Calculated properties

Ag2Ni3Sn2 (Cm) (-3% biaxial strain in the (010) plane) was studied in MACE-MPA-0 (machine-learned potential), where its strain energy per atom equals 10.98 meV atom⁻¹ and its mean in-plane stress (negative in compression) equals -3.633 GPa. orthorhombic In7NP6 (Imm2, orthorhombic) (+3.6% shear strain between [010] and [001]) was studied in DFT-LDA, where its strain energy per atom equals 4.412 meV atom⁻¹ and its shear stress equals 1.671 GPa. Within GGA-PBEsol, orthorhombic Au2Ag3In3 intermetallic (Pmm2, orthorhombic) (-1.5% uniaxial strain along [100]) (remark: doubtful) is found to have a strain energy per atom of 0.775 meV atom⁻¹. orthorhombic CoB (cobalt boride) (Pnma, orthorhombic) (-0.75% biaxial strain in the (001) plane) was studied in GGA-PBEsol, where its strain energy per atom equals 1.436 meV atom⁻¹ and its mean in-plane stress (negative in compression) equals -4.163 GPa. Within GGA-PBEsol, rhombohedral Ge3Si (R-3m, rhombohedral) (+3% biaxial strain in the (0001) plane, other dimensions held) is found to have a strain energy per atom of 21.21 meV atom⁻¹ and a mean in-plane stress (negative in compression) of 4.920 GPa. Within GGA-PBE, wurtzite GaSb (-1% uniaxial strain along [0001]) is found to have a strain energy per atom of 0.952 meV atom⁻¹ and a uniaxial stress (+ tensile, − compressive) of -0.902 GPa. Within PET-OMat-S (machine-learned potential), ZrHfGeN (R3m) (-3% uniaxial strain along [0001]) is found to have a strain energy per atom of 3.934 meV atom⁻¹ and a uniaxial stress (+ tensile, − compressive) of -3.026 GPa. Within MACE-MPA-0 (machine-learned potential), infinite-layer CaCuO2 (+3.6% biaxial strain in the (001) plane) is found to have a strain energy per atom of 36.65 meV atom⁻¹ and a mean in-plane stress (negative in compression) of 12.67 GPa. trigonal In3GaAl2P6 (indium gallium aluminum phosphide) (P3m1, trigonal) (+3.38% shear strain between [11-20] and [0001]) was studied in GFN1-xTB (tight binding), where its strain energy per atom equals 2.289 meV atom⁻¹ and its shear stress equals 0.903 GPa. Within r²SCAN, tetragonal In2GaPSb2 (I-4m2, tetragonal) (+2% uniaxial strain along [001]) is found to have a strain energy per atom of 2.022 meV atom⁻¹ and a uniaxial stress (+ tensile, − compressive) of 1.106 GPa. fcc LaH3 (-0.5% uniaxial strain along [110]) was studied in revPBE, where its strain energy per atom equals 0.043 meV atom⁻¹ and its uniaxial stress (+ tensile, − compressive) equals -0.272 GPa. monoclinic AuCu3Sn4 intermetallic (P2/m, monoclinic) (+1.6% biaxial strain in the (001) plane, other dimensions held) was studied in SevenNet-0 (machine-learned potential), where its strain energy per atom equals 5.441 meV atom⁻¹ and its mean in-plane stress (negative in compression) equals 2.497 GPa. orthorhombic Li2Si2O5 (Ccc2, orthorhombic) (+2% biaxial strain in the (001) plane) was studied in rigid-ion Morse (force field), where its strain energy per atom equals 5.210 meV atom⁻¹ and its mean in-plane stress (negative in compression) equals 3.465 GPa. Within SevenNet-0 (machine-learned potential), cubic Zr4Co7Ge6 (zirconium cobalt germanide) (Im-3m, cubic) (+2.4% biaxial strain in the (111) plane) is found to have a strain energy per atom of 11.48 meV atom⁻¹ and a mean in-plane stress (negative in compression) of 5.060 GPa. Within GGA-PBEsol, orthorhombic Pb2LaNbO6 (lead lanthanum niobium oxide) (Pmm2, orthorhombic) (-3% uniaxial strain along [001], other dimensions held) is found to have a strain energy per atom of 3.050 meV atom⁻¹ and a uniaxial stress (+ tensile, − compressive) of -1.570 GPa. Within PET-OMat-S (machine-learned potential), rhombohedral Ga3Al2Sb3Bi2 (R3m, rhombohedral) (+2% biaxial strain in the (0001) plane) is found to have a strain energy per atom of 7.073 meV atom⁻¹ and a mean in-plane stress (negative in compression) of 1.732 GPa.